We ran PET-OMat-S (machine-learned potential) on ScHfZr3 in Cm (+2.4% biaxial strain in the (001) plane) and found that its volume is 24 Å³/atom.
When TaPt2 in Immm is calculated with TPSS, the density of states within about 0.2 eV of the Fermi level is 0.521 states/eV per atom and the mean Fermi velocity is 6.075 10⁵ m/s.
When BaPdZn2 in R-3m is calculated with PET-OMAD-S (machine-learned potential), the volume is 23 Å³/atom.
We ran HSE06 on IrMnNbRu in F-43m and found that its calculated band gap is 0.0 eV.
We ran PBEsol on AsCuMg in P63mc and found that its density of states within about 0.2 eV of the Fermi level is 0.094 states/eV per atom, its shear modulus (Hill average) is 23.66 GPa, its Young's modulus (Hill average) is 63.00 GPa, its elastic constant C11 is 150.9 GPa, its elastic constant C12 is 44.68 GPa and its elastic constant C13 is 27.89 GPa.
When Ru2Si2Y in Fmmm is calculated with HSE06, the calculated band gap is 0.0 eV.
When Cr2O6Pb in P-31m is calculated with HSE12s, the net moment is 0.3 μB/atom.
When GePd3Sr2 in R-3m is calculated with vdW-DF-cx, the lowest optical phonon at the zone centre (negative if imaginary) is 85.13 cm⁻¹.